{"formula": "D03-ordered Fe3Al", "case": "+2.4% (111) biaxial strain", "xc": "MEAM (force field)", "lowest optical-branch frequency at the BZ center (negative for an imaginary mode) [cm^-1]": 212.2}
{"formula": "orthorhombic HfTiO4", "sg": "Pmc21", "xc": "DFT-r2SCAN", "lowest optical-branch frequency at the BZ center (negative for an imaginary mode) [cm^-1]": 28.02, "Tr(κL)/3 at 300 K [W/m-K]": 3.080, "average lattice thermal conductivity of the isotopically pure crystal at 300 K [W/m-K]": 3.083}
{"formula": "trigonal CsInW2O8", "sg": "P-3m1", "case": "ε_biax = -3% in the (10-10) plane, all other strains zero", "xc": "DFT-r2SCAN", "lowest optical-branch frequency at the BZ center (negative for an imaginary mode) [cm^-1]": -78.10, "average high-frequency dielectric constant": 2.799, "orientationally averaged refractive index in the long-wavelength limit": 1.673}
{"formula": "orthorhombic Ca2Co2BSi", "sg": "Immm", "xc": "DFT-r2SCAN", "lowest optical-branch frequency at the BZ center (negative for an imaginary mode) [cm^-1]": 93.25}
{"formula": "monoclinic NaAlSe2", "sg": "C2/c", "xc": "DFT-r2SCAN", "lowest optical-branch frequency at the BZ center (negative for an imaginary mode) [cm^-1]": 61.84}
{"formula": "orthorhombic NbMo5PtAl", "sg": "Pmm2", "xc": "PET-MAD-S 1.6 (machine-learned potential)", "lowest optical-branch frequency at the BZ center (negative for an imaginary mode) [cm^-1]": 116.2}
{"formula": "rhombohedral Mg2CdHg4Te7", "sg": "R3m", "xc": "DFT-PBEsol", "lowest optical-branch frequency at the BZ center (negative for an imaginary mode) [cm^-1]": 12.99}
{"formula": "monoclinic Mg3PI3", "sg": "Pm", "xc": "DFT-PBEsol", "lowest optical-branch frequency at the BZ center (negative for an imaginary mode) [cm^-1]": 26.95, "average high-frequency dielectric constant": 4.496, "orientationally averaged refractive index in the long-wavelength limit": 2.120}
{"formula": "monoclinic Ta4NiIr7", "sg": "C2/m", "xc": "DFT-r2SCAN", "lowest optical-branch frequency at the BZ center (negative for an imaginary mode) [cm^-1]": 61.25}
{"formula": "tetragonal TaRhNiMn", "sg": "I-4m2", "xc": "DFT-PBEsol", "remark": "not the ground state", "lowest optical-branch frequency at the BZ center (negative for an imaginary mode) [cm^-1]": 159.0}
{"formula": "rhombohedral LiIrBi2O6", "sg": "R3", "xc": "DFT-r2SCAN", "lowest optical-branch frequency at the BZ center (negative for an imaginary mode) [cm^-1]": 91.75}
{"formula": "rhombohedral La2Al2Te", "sg": "R-3m", "xc": "DFT-HSE06", "lowest optical-branch frequency at the BZ center (negative for an imaginary mode) [cm^-1]": 96.98}